## gas-phase dissociative ionization e⁻ + Ge(dmae)2 → Ge(dmae) + dmae⁺ (rearranged) + 2 e⁻, dmae: 2-dimethylaminoethoxo
B2GP-PLYP-D3(BJ)//ωB97X-D3(BJ) results
remark: not checked against measurements
thermochemical threshold at 0 K: 8.81 eV

## zinc-blende GaP (F-43m), Sc_Ga defect, with the pure elements as reservoirs
rev-vdW-DF2 with HSE06 band edges results
remark: not checked against measurements
formation energy with the Fermi level at midgap: -0.41 eV
stable charge state q at midgap EF: 0.00 e

## Al₂O₃ on In₃GaZn₂O₈ (both amorphous), Zn atom (bonded to 4 O at 1.87 to 2.01 Å; 2.2 Å from the defect's centre; 2.6 Å into the amorphous In3GaZn2O8 from the interface) at an O vacancy (charge +2; 1.1 Å into the amorphous In3GaZn2O8 from the interface) in a stack
HSE06 results
remark: one small model of the interface; includes a wider rearrangement of the stack
q_IAO(Zn) in the ground state: 1.52 e

## homogeneous gas reaction in which HfI₄ and SiCl₄ swap ligands to yield HfClI₃ and SiCl₃I
ωB97X-D3(BJ) results
entropy change of the reaction at 298 K and 1 bar: 29.9 J/(mol K)
ZPE correction to ΔH_rxn: -0.6 kJ/mol

## hydroxylated monoclinic HfO2(-111), with 2.3 terminal OH and 2.3 bridging OH per nm², reaction O-H* + BBr3 → O-BBr2* + HBr (first ligand exchange), 1.31 nm² cell
r²SCAN+rVV10 results
remark: the saddle covers only a later part of the step; so low a frequency is only rough
lower limit for the imaginary reaction-coordinate frequency of the activated complex: 100 1/cm

## diamond cubic Si (Fd-3m), Ga on Si's site next to Pt on Si's site, in its lowest form at each charge
DD-r²SCAN results
minimum principal component of the elastic dipole tensor for q = 0 (positive = expansive): -2.6 eV
second-largest principal component of the elastic dipole tensor for charge state 0 (positive if the defect expands the lattice): -1.1 eV
largest principal value of the elastic dipole tensor in charge state 0 (positive for lattice expansion): 7.1 eV

## reaction Ru(cymene)(tmm)* → Ru(CH2C(CH)CH2)(cymene)* + H* on Ru(0001) precovered with 7.5 O per nm², 1.59 nm² cell, cymene: p-cymene, tmm: trimethylenemethane
harmonic transition-state theory on RPBE//rev-vdW-DF2 results
remark: may be too fast, as any rise to the separated fragments isn't counted; the reactant is unbound in this method, so this means little
log10 of the forward rate constant in s⁻¹ at 200 °C: 5.7
log10 of the forward rate constant in s⁻¹ at 300 °C: 7.0
log10 of the forward rate constant in s⁻¹ at 400 °C: 7.9

## Al3 Ni2 (P-3m1), vacancy-mediated yttrium diffusion, on Al's site, paired with a vacancy of Al
PBEsol on r²SCAN geometries results
remark: not checked against measurements; the host rearranges differently round the pair and the lone vacancy
vacancy–solute binding energy, positive for attraction: 2.12 eV

## Hf(C₂O₄)₃(H₂O)₂²⁻ ion in water solution, square antiprismatic, singlet, ligand bound by 6 carboxyl O; ligand, in any protonation state: oxalate
ωB97M-V/SMD//B3LYP-D4 with 12 explicit outer waters results
Σq_IAO(outer H2O): -0.14 e

## amorphous indium gallium zinc oxide with an atomic ratio of In:Ga:Zn = 3:1:2, O atom (neighbours Zn at 2.04 Å (which has 5 O), In at 2.06 Å (6 O), In at 2.13 Å (6 O), Ga at 2.25 Å (5 O)), defect-free, quenched sample 7, 1 eV broadening, energy scale calibrated to ZnO's measured peak
r²SCAN with half a core hole results
remark: such values missed their lab check; a learned potential made the glass
photon energy at which the O K-edge absorption cross section first reaches 0.25 Mb: 531.10 eV
O K-edge XAS centroid (528–548 eV): 538.77 eV
location of the 1st of 4 maxima in the O K-edge absorption cross-section: 532.4 eV
photon energy of O K-edge absorption peak 2 of 4: 534.4 eV
oxygen K-edge NEXAFS peak position (3rd peak out of 4): 538.1 eV
O K-edge XANES peak energy (peak 4 of 4): 542.3 eV

## boundary diffusion of Th in fcc Ir along the Σ11 (113)[1-10] symmetric tilt boundary
r²SCAN results
remark: this method missed its lab check
substitutional Th energy relative to the most stable Th site there: 1.76 eV
energy of the Th–vacancy complex on Ir sites above the most stable Th configuration there: 0.00 eV

## the aqueous cleavage of the Hf-O bond of Hf(OH)3-OHf(OH)3 (a cluster model of HfO2) by water, no further explicit waters, etchant at 1 mol/L, hydrolysis
ωB97M-V/SMD//B3LYP-D4 results
remark: this method missed its lab check; includes the metal's uptake of water; the metal may hold too few waters; forms with a further bridge, which can be much lower, were left out
ΔE_elec of the reactant complex vs. separated reactants: -56.5 kJ/mol
transition-state electronic energy for Hf–O bond cleavage relative to separated reactants: 1.8 kJ/mol
Eel(product complex) − Eel(separated reactants): -3.9 kJ/mol

## gaseous Ge(NH2)(dmamp), name: amido(1-dimethylamino-2-methyl-2-propoxo)germanium
binary-encounter-Bethe (BEB) theory on G0W0 levels//ωB97X-D3(BJ) results
remark: not checked against measurements
E(σ_max) for electron-impact ionization: 73 eV

## Si2 Ti1 (Cmcm), (Nᵢ + v_Si) complex, vacancy on the 4c Si site whose nearest neighbor is Si at 2.51 Å, in a hole beside the vacant site
RPBE results
remark: not checked against measurements
E_f − E_f,min for N sites, Ti-rich limit bounded by zero native defect formation energy: 0.22 eV
E_f − E_f,min for N sites, Si-rich limit bounded by zero native defect formation energy: 1.56 eV
E_f − E_f,min for N sites at mid-range chemical potentials: 0.22 eV

## interstitial O at the coincidence interface of Si-terminated NiSi2(111) with O-terminated α-quartz SiO2(0001), one solute atom per 0.88 nm², matched at 7:4 surface cells, rotated by 19.1°, SiO2 strained by 2.4% and 2.4%
PBEsol results
remark: the same calculation in r2SCAN missed its lab check; an idealized interface, with no sites tried inside the SiO2; the partner has distorted; may depend strongly on the coverage; the conductor would break within itself first; the bare oxygen-rich face may have a lower form
Rice-Wang strengthening energy per solute atom (positive = strengthening, negative = embrittling), solute remaining on the NiSi₂ surface: 0.77 eV

## isolated Au(ads) on biaxially strained Co(0001) (ε = −1.5%, compressive)
RPBE results
nearest-neighbour distance to Co at the saddle point for the most facile hop: 2.54 Å
vertical distance above the clean surface's outermost atom at the saddle of the minimum-barrier hop: 2.18 Å
Bader charge at the saddle point of the lowest-barrier hop: -0.31 e
magnitude of the adatom's Hirshfeld spin moment at the transition state of the lowest-barrier hop: 0.09 μB

## Cu (Fm-3m), Mn-P pair (Mn on Cu's site and P on Cu's site), 108-site supercell, 2.56 Å apart, on lattice sites 2.53 Å apart, sharing 4 host neighbours
PBEsol on rescaled r²SCAN geometries results
remark: the same calculation in r2SCAN missed its lab check on indium's pairs in Cu and Ag
pair binding energy (positive when binding is favorable): 0.115 eV

## c-In₂O₃, Naᵢ defect, charge +1, no free-carrier scattering, 1e20 defects/cm³
PBEsol (partly with r²SCAN force constants) + T-matrix and Boltzmann transport results
remark: the same calculation in r2SCAN missed its lab check on dopants that give free carriers; the defect's scattering is probably a little low
⟨τph-def⁻¹⟩ at 0.5 THz (IFC perturbation only): 0.014 ns⁻¹
⟨τph-def⁻¹⟩ at 1 THz (IFC perturbation only): 0.28 ns⁻¹
⟨τph-def⁻¹⟩ at 1.5 THz (IFC perturbation only): 1.8 ns⁻¹
⟨τph-def⁻¹⟩ at 2 THz (IFC perturbation only): 7.5 ns⁻¹
⟨τph-def⁻¹⟩ at 3 THz (IFC perturbation only): 58 ns⁻¹
⟨τph-def⁻¹⟩ at 4 THz (IFC perturbation only): 69 ns⁻¹

## gaseous AlH(GeH2CH3)(CH3)
ωB97X-D3(BJ) results
dipole moment: 1.39 D

## wurtzite AlN (P6₃mc), (Sc_Al + Ti_Al) complex, charge 0, spin 1/2, about Cs symmetry, nucleus: Al with 4 N at 1.88 to 1.91 Å, 3.02 Å from the atom with the most spin
r²SCAN on HSE06 geometries results
remark: the sign means little, as η is near 1
²⁷Al CQ: -2.08 MHz

## OH-terminated α-cristobalite SiO₂(101) with 4.9 single Si-OH groups per nm², band of the bend of CH bonded to two C and Ru (the 8th highest in wavenumber of 8 such; 2 modes per cell) at the reacting site after the step Ru(chd)(CO)3 → Ru(chd)(CO)2* + CO (chd = 1,3-cyclohexadiene), 1.6 nm² cell
r²SCAN+rVV10 results
remark: not checked against measurements; the product may have lower forms
IR intensity per cell with the field normal to the surface: 21 km/mol

## (0001) face of β-Si₃N₄ with 6.0 × 10¹⁴ NH₂/cm² and 6.0 × 10¹⁴ NH/cm², recoil ejection of N from the surface, kick along the outward normal to the N atom, which has 3 N-Si bonds to the surface and lies 2.10 Å below the highest atom, 1.50 nm² cell at 0 K, one trajectory after a recoil of 13.11 eV, the departing fragment being the kicked atoms with any ligands that hung on them, less any that have broken away
r²SCAN molecular dynamics results
restoring (binding) force on the ejecting fragment at 4.08 fs: 5.48 eV/Å
restoring (binding) force on the ejecting fragment at 8.67 fs: 9.21 eV/Å
restoring (binding) force on the ejecting fragment at 13.68 fs: 8.09 eV/Å
restoring (binding) force on the ejecting fragment at 23.83 fs: 1.56 eV/Å
restoring (binding) force on the ejecting fragment at 38.83 fs: 1.06 eV/Å
restoring (binding) force on the ejecting fragment at 67.33 fs: 0.49 eV/Å

## W at the Σ3 (111)[1-10] symmetric tilt grain boundary (coherent twin) in fcc Rh, 1.33 solute atoms per nm²
r²SCAN results
remark: this method missed its lab check
most negative segregation energy among the sites, from the most stable site in bulk Rh (negative = attractive): -0.06 eV

## o-Hf₀.₅Zr₀.₅O₂(100) on a-Al₂O₃, O atom (bonded to 3 Al at 1.77 to 1.85 Å; 2.7 Å from the defect's centre; 2.4 Å into the amorphous Al2O3 from the interface) at an O vacancy (charge -1; spin moment 1 μB; at the interface) in a stack
PBEsol ΔSCF on HSE06 geometries results
remark: atoms' shifts narrowly missed their lab check; one small model of the interface; the alloy is an ordered stand-in; the mean of any spin-split line
O 1s core-level shift relative to the same atom in the defect-free structure: -0.36 eV

## c-BN, (Be_B + C_N) complex, in its lowest form at each charge
r²SCAN results
remark: not checked against measurements
lowest principal value of the force dipole tensor at defect charge q = -1, Fermi level at the top of the valence band (positive when it dilates the crystal): 7.5 eV
intermediate principal value of the elastic dipole tensor (positive = expansive) for charge state -1, Fermi level at the VBM: 13.8 eV
maximum eigenvalue of the elastic dipole tensor Pij for q = -1 and EF = E_VBM (positive = expansive): 13.8 eV

## V_O in a-In-Nb-O (In:Nb = 5:1), mean over sites
HISS + transition-state theory with r²SCAN prefactors results
remark: a learned potential made the glass; not checked against measurements; only 5 of 12 sites gave a value; in r2SCAN it would probably ionise first at most sites; a larger cell would probably lower r2SCAN's barrier at most sites
log₁₀ Γv (Γv in s⁻¹), minimum-barrier vacancy hop, charge 0, T = 100 °C: -12.3
log₁₀ Γv (Γv in s⁻¹), minimum-barrier vacancy hop, charge 0, T = 250 °C: -4.9
log₁₀ Γv (Γv in s⁻¹), minimum-barrier vacancy hop, charge 0, T = 400 °C: -0.8

## reactant complex of the gas-phase reaction MoO2(acac)2 + SiH(NH2)3 → MoH(O)(OSi(NH2)3)(acac)2, singlet; second reactant: a molecular model of a hydride on nitride; surface modeled: silicon nitride; acac: acetylacetonate
r²SCAN-D4//ωB97X-D3(BJ) results
remark: not checked against measurements
relative enthalpy at 298 K (vs. separated reactants): -29.3 kJ/mol

## Al₂O₃ on InGaZn₄O₇ (both amorphous), Al atom (bonded to 4 O at 1.68 to 1.77 Å; 3.4 Å from the defect's centre; 1.5 Å into the amorphous Al2O3 from the interface) at In on Al's site (charge 0; 0.9 Å into the amorphous Al2O3 from the interface) in a stack
HSE06 ΔSCF results
remark: atoms' shifts narrowly missed their lab check; one small model of the interface; the frozen core made Al's shifts 12% off in test molecules
Al 2p BE shift (reference: mean peak position inside the amorphous Al₂O₃, defect absent): -1.32 eV

## single Ge atom adsorbed on TiN(111) with a monolayer of NH in the positions the next N layer would occupy
transition-state theory on rev-vdW-DF2 with r²SCAN+rVV10's prefactor results
remark: the same calculation in r2SCAN+rVV10 missed its lab check on barriers; an idealized termination
site-to-site jump frequency per path along the easiest direction at 25 °C: 2400 s⁻¹
site-to-site jump frequency per path along the easiest direction at 100 °C: 180000 s⁻¹
site-to-site jump frequency per path along the easiest direction at 250 °C: 2.4e+07 s⁻¹
site-to-site jump frequency per path along the easiest direction at 400 °C: 3.6e+08 s⁻¹

## the reaction Ta(CH3NCH2)(N(CH3)2)4* → Ta(N(CH3)2)4* + CH3NCH2* on N-terminated ε-TaN(10-11)
rev-vdW-DF2 results
remark: this method missed its lab check
ETS − EIS, with the adsorbed reactant as initial state: 0.26 eV

## amorphous MgSiO3, one Ar atom, at one cell's lowest site, centred 2.56 Å from the nearest atom of the undisturbed glass, closest contact Ar to Mg 2.56 Å, at rest
r²SCAN+rVV10 results
remark: a learned potential made the glass; bonds of the glass change
guest harm. vib. freq. (highest, glass fixed): 200 1/cm
2nd highest harmonic frequency of the guest (host atoms fixed): 150 1/cm
3rd highest harmonic normal-mode frequency of the gas species with the glass network fixed: 120 1/cm

## initially clean asymmetric-dimer Ge(100)-p(2×2) with HCl added to a coverage of 6.3 × 10¹⁴ cm⁻², recoil ejection of Cl from the surface, kick along the outward normal to the Cl atom, which has 1 Cl-Ge bond to the surface and is outermost, 1.28 nm² cell at 0 K
RPBE on r²SCAN geometries results
remark: the same calculation in r2SCAN missed its lab check on differences between elements' cohesive energies
energy required to fully detach neutral Cl without re-optimisation of any atomic positions: 3.52 eV